Calculated properties

Compound; Symmetry; Method; Result
ScZrFeCo; P4mm; r2SCAN; "nearest-neighbour Zr–Fe distance 2.70 Å; nearest-neighbour Zr–Co distance 2.74 Å; nearest-neighbour Sc–Co distance 2.77 Å"
MoGaB; Cmcm; r2SCAN; "mean atoms-in-molecules (AIM) basin volume for Mo 13.6 Å³; mean atoms-in-molecules (AIM) basin volume for Ga 13.1 Å³; mean atoms-in-molecules (AIM) basin volume for B 8.1 Å³"
Y₂Te; Pnma; r2SCAN+rVV10; "Y 4d PDOS per atom integrated over occupied states 2.2; band center ε_4d − EF of occupied Y states -1.70 eV; Te 5s PDOS per atom integrated over occupied states 1.6; band center ε_5s − EF of occupied Te states -12.58 eV; Te 5p PDOS per atom integrated over occupied states 4.4; band center ε_5p − EF of occupied Te states -4.36 eV"
CsZnF3; P63/mmc; r2SCAN shifted to the HSE06 gap; "refractive index for 589 nm light polarised normal to the c axis 1.50; c-axis refractive index at 589 nm 1.51"
K₃Pr₂TbSe₆; C2/m; r2SCAN+rVV10; "nearest-neighbour Tb–Se distance 2.90 Å; nearest-neighbour Pr–Se distance 2.99 Å; nearest-neighbour K–Se distance 3.27 Å"
Sr₄CuZnW₂O₁₂; P4/m; r2SCAN+U; maximum sphere-projected spin moment 0.75 μ_B
Ca2NiGa2; C2/m; r2SCAN; "CIELAB lightness L* 82; CIELAB a* 0.00; b* 8; CIE 1976 a,b chroma 8"
Li₄NdTm₃Se₈; R3̄m; r2SCAN shifted to the HSE06 gap; "refractive index n (λ → ∞) 2.47; electronic dielectric constant 6.12; RI at 589 nm 2.65; optical birefringence (λ → ∞) 0.113; birefringence Δn at 589 nm 0.156; optical absorption edge at 1 μm⁻¹ (direct transitions only) 3.32 eV"
K₃CeNb₂O₈; P3̄m1; HSE06; calculated smallest direct gap 3.32 eV
Hf₈Zr₃; R3̄m; r2SCAN; "CIELAB lightness L* 77; CIELAB a* 4; b* 6; CIE 1976 a,b chroma 7"
barium tantalum gallium silicate; P321; GW (G₀W₀@r2SCAN); "calculated smallest direct gap 6.54 eV; quasiparticle renormalization factor Z at the VBM 0.77; Z_CBM 0.83; calculated band gap with SOC 6.44 eV; calculated lowest direct bandgap including spin-orbit interaction 6.54 eV"
BaMg₂PtGa; P4/mmm; r2SCAN; "optical absorption per unit volume of a small spherical particle in water between 400 and 700 nm 14 μm²/μm³; optical absorption per unit volume of a small spherical particle in water between 700 and 1350 nm 5.2 μm²/μm³"